Computed values

Crystal & Case & Method & Remark & Bulk-based electron affinity of the surface with the higher vacuum level [eV] & Bulk-based EA of the surface with the lower E$_{vac}$ [eV] \\
\hline
slab model of the monoclinic Hf$_{0.5}$Zr$_{0.5}$O$_2$ (-111) surface (P21/c, free-standing, 6 cation layers) & interleaved Hf and Zr planes, top and bottom surfaces each with 2 H$_2$O adsorbed per 44 Å² cell & one-shot HSE06 on r2SCAN+rVV10 orbitals and geometries & not checked against measurements; sensitive to the arrangement of H; the k-mesh can miss a band edge & 1.88 & 1.84 \\